{"formula": "WMo₃Te₇S", "sg": "Pm", "xc": "MACE-MPA-0 (machine-learned potential)", "remark": "doubtful: it includes the strain energy of another functional's geometry", "mixing energy relative to WMo₃Te₈ and WMo₃S₈ in the Pm structure [meV/atom]": 25.82}